DFT results

compound, symmetry, system, functional, remark, result
WRh2Co, -, "(100) film, about 8 Å thick ({0001} on the underlying hexagonal axes), with Ir for the outermost Co", PBEsol+DMFT, -, largest persistent d-electron local moment in the paramagnet 0.513 Bohr magnetons; largest instantaneous d-shell magnetic moment 1.534 Bohr magnetons; quasiparticle mass renormalization 1.335
HfZr2C3, No. 139, "phosphorus replacing carbon (P_C) (next to 4 Hf and 2 Zr), 1 in 15", PBEsol, -, density of states within about 0.4 eV of the Fermi energy 0.171 states/eV per atom
Ru2Co3, No. 71, -, HISS, -, density of states within about 0.2 eV of the Fermi energy 0.436 states/eV per atom; DOS spin polarization near E_F -21.31 %; maximum local spin moment 1.970 Bohr magnetons
LuInI6, C2, "sheet, 2 layers", HSE06+D3, doubtful, electron band mass 0.77 m_e
Mo2WAl3O12, No. 12, -, PBEsol+DMFT, -, calculated E_gap 0.0 eV
Ti2CoCu3Al2, No. 6, -, PBEsol, -, bulk modulus B 144 GPa
alpha-HGaO2 (010) surface, No. 62, 4.5 Å film, HSE06, -, electron affinity χ 5.0 eV
Y3Ru3Zn8, C2/m, "Mn substituting for Ru (8-fold site), 1 in 6", PBEsol, -, density of states within about 0.4 eV of the Fermi energy 0.628 states/eV per atom; DOS spin polarization near E_F 0.74 %; net magnetic moment of the simulation cell (spin only) 1.691 Bohr magnetons; maximum local spin moment 2.415 Bohr magnetons
Ga2Al10As3P5Sb4, No. 8, -, HSE06, -, calculated E_gap 0.2 eV
Sc4HfTiO10, Amm2, -, r2SCAN, doubtful, electron band mass 3.52 m_e
MgAg2GeO4 (100) surface, No. 82, 12.5 Å film, PBEsol, -, ionisation energy 6.0 eV
YTlSeTe, P-6m2, -, HSE06, -, E_form -1.4 eV atom⁻¹
ordered Na0.5Li0.5O, No. 194, -, HISS, -, calculated E_gap 4.9 eV
HgZn4S4Se (100) surface, No. 44, 7.8 Å film, HSEsol, -, electron affinity χ 3.9 eV
Sr2Pt4Zn3In, No. 115, "neutral strontium monovacancy (V_Sr), 30-atom cell", r2SCAN+SOC, -, density of states within about 0.4 eV of the Fermi energy 0.310 states/eV per atom
Bi2Al4O9, Pbam, -, B3LYP, -, calculated largest E_g near the Fermi energy 4.627 eV; calculated ε(lowest unoccupied) − ε(highest occupied) 4.627 eV